DFT results

| Crystal | Symmetry | System | Theory | Remark | Result |
|---|---|---|---|---|---|
| Cr1 Mn1 O4 | Cmcm | In substituting for Cr (In_{Cr}), substitution level 1/6 | r2SCAN | not the ground state | lattice parameter along the a axis 5.629 angstrom; doped-site bond distance d_avg, averaged over the 4 nearest neighbours 2.024 angstrom |
| Au2 La3 Rh7 | C2/m | neutral Rh-site vacancy (V_{Rh}) (6-fold site), 36-atom host supercell | r2SCAN | - | density of states within about 0.4 eV of the Fermi energy 0.739 states/eV per atom |
| Mo2GeSi3 | P4mm | (110) surface, 6.8 Å film | rev-vdW-DF2 | doubtful: it includes the strain energy of another functional's geometry | surface energy σ 2.3 J m-2 |
| Hf4 Mg1 N5 | - | slab model of the (001) surface, t_film ≈ 9 Å, surface ∥ parent {100}_cubic, outermost Mg → Cd | TASK | - | work function Φ 3.4 eV |
| ordered Sn₃.₅Ge₀.₅Si₃C | Pm | - | SevenNet-l3i5 (machine-learned potential) | - | Hill shear modulus 23.16 GPa; VRH Young's modulus 61.02 GPa; frequency of the highest optical mode at Γ in the computed cell 747.8 cm^-1; mixing energy relative to Ge₄Si₃C and Sn₄Si₃C in the R3m structure 3.833 meV/atom; polycrystalline Poisson's ratio ν (Hill average) 0.317; polycrystalline longitudinal sound velocity 4.293 km s⁻¹ |
| MAX-phase Mo₂GaC | - | Ru substituting for Mo (Ru_{Mo}), substitution level 1/16 | r²SCAN+rVV10 | - | density of states within about 0.4 eV of the Fermi energy 0.558 states/eV per atom |
| Bi2O2S | Pnnm | (001) surface, 5.7 Å film | vdW-DF3-opt1 | - | calculated energy band gap 0.2 eV |
| Cu1 Ni6 Pt1 | P4/mmm | - | HISS | - | density of states within about 0.4 eV of the Fermi energy 0.300 states/eV per atom; spin polarisation in the vicinity of the Fermi level -37.75 %; maximum local spin moment 1.210 Bohr magnetons |
| CdCo2F6 | P-31m | (10-10) surface, 13.4 Å film | r²SCAN+rVV10 | doubtful: the run may have ended in a false, metastable or unconverged electronic or spin state | CBM depth below vacuum 4.0 eV |
| K2 O4 P1 Tl1(100) surface | Imm2 | 14.2 Å thick | LDA | - | CBM depth below vacuum 2.8 eV |
| Pd2Te2SeS | - | sheet | r2SCAN | doubtful | work function Φ 6.1 eV |
| Pd3Ni5 | R-3m | Mn substituting for Ni (next to 12 Ni), 20% Mn | rMS-RPBEl | - | density of states within about 0.4 eV of the Fermi energy 0.826 states/eV per atom; spin polarisation in the vicinity of the Fermi level -45.62 %; M_tot per cell 7.599 Bohr magnetons; maximum local spin moment 3.450 Bohr magnetons |